Ga3AlO6 in Cm (+1% biaxial strain in the (100) plane) was studied in PBE+SOC, where its directionally averaged hole effective mass (harmonic mean) equals 3.528 m_0.
GeNb3O8 in P4/mmm, #123 was studied in DFT-PBE, where its mean atomic volume equals 10.7 Å³ per atom.